At the HSEsol+SOC level, SiTa (space group Pnma, no. 62) (+1% uniaxial strain parallel to [001]) shows a density of states within about 0.2 eV of the Fermi energy of 0.398 states/eV per atom, an energy relative to the unstrained structure of 1.608 meV atom⁻¹ and a longitudinal stress in uniaxial tension (+) or compression (−) of 3.481 GPa. At the PBEsol level, HfSnZr (space group I4mm, no. 107) shows a density of states within about 0.2 eV of the Fermi energy of 0.573 states/eV per atom, an average electron speed at the Fermi level of 2.995 10⁵ m/s, a G_Hill of 50.05 GPa, a Hill Young's modulus EH of 131.5 GPa, a second-order elastic constant C11 of 151.4 GPa and a second-order elastic constant C12 of 124.2 GPa. According to HSE06, ordered Hf0.5Zr1.5P (space group I4mm, no. 107) has a density of states within about 0.2 eV of the Fermi energy of 0.447 states/eV per atom. According to WC+SOC, AuIn2Pd (space group P4/mmm, no. 123) has a density of states within about 0.2 eV of the Fermi energy of 0.281 states/eV per atom and an average electron speed at the Fermi level of 9.821 10⁵ m/s. At the rMS-RPBEl level, GeLa3Te2 (space group P-3m1, no. 164) shows a density of states within about 0.2 eV of the Fermi energy of 0.396 states/eV per atom. At the HSE06 level, CaGa2Pt2Sr (space group P-3m1, no. 164) shows a density of states within about 0.2 eV of the Fermi energy of 0.520 states/eV per atom, a second-order elastic constant C11 of 106.7 GPa, a second-order elastic constant C12 of 115.2 GPa, a second-order elastic constant C13 of 45.47 GPa, a second-order elastic constant C33 of 60.63 GPa and a second-order elastic constant C44 of 24.12 GPa. At the LAK level, NiAl2 (space group P-62m) (on the lattice of IrAl2) shows a density of states within about 0.2 eV of the Fermi energy of 0.380 states/eV per atom. According to PBEsol, vanadium disilicide (space group Fddd, no. 70) (ε_biax = -0.5% in the (100) plane) has a density of states within about 0.2 eV of the Fermi energy of 0.496 states/eV per atom, an energy relative to the unstrained structure of 0.879 meV atom⁻¹ and a mean biaxial stress (tension positive) of -2.293 GPa. According to r²SCAN-L, CuLaP2 (space group I-4m2, no. 119) has a density of states within about 0.2 eV of the Fermi energy of 0.208 states/eV per atom and an average electron speed at the Fermi level of 4.489 10⁵ m/s. At the r²SCAN+D3(BJ)-ATM level, InZn (space group I41/amd, no. 141) shows a density of states within about 0.2 eV of the Fermi energy of 0.326 states/eV per atom and an average electron speed at the Fermi level of 16.27 10⁵ m/s. At the BEEF-vdW level, Ta2AgPt5 (space group P4/mmm) shows a density of states within about 0.2 eV of the Fermi energy of 0.428 states/eV per atom. At the rVV10 level, CMoSe2Ta (space group P3m1, no. 156) shows a density of states within about 0.2 eV of the Fermi energy of 0.433 states/eV per atom, a G_Hill of 40.78 GPa, a Hill Young's modulus EH of 102.4 GPa, a second-order elastic constant C11 of 211.0 GPa, a second-order elastic constant C12 of 60.56 GPa and a second-order elastic constant C13 of 26.12 GPa. At the LDA level, CoO2Pd delafossite (under 10 GPa pressure) shows a density of states within about 0.2 eV of the Fermi energy of 0.135 states/eV per atom. At the r²SCAN+SOC level, α-molybdenum monoboride (+2.25% [110]/[001] shear strain) shows a density of states within about 0.2 eV of the Fermi energy of 0.322 states/eV per atom, an energy relative to the unstrained structure of 3.680 meV atom⁻¹ and a τ of 5.084 GPa. At the r²SCAN+SOC level, WMo5N3 (space group P3m1) shows a density of states within about 0.2 eV of the Fermi energy of 0.523 states/eV per atom. At the WC level, GeMoY (space group P4/nmm, no. 129) (lattice parameters set to YTaGe values) shows a density of states within about 0.2 eV of the Fermi energy of 0.975 states/eV per atom, a spin polarization ratio near the Fermi energy of -11.24 % and a largest local spin magnetic moment μ_spin of 0.038 Bohr magnetons.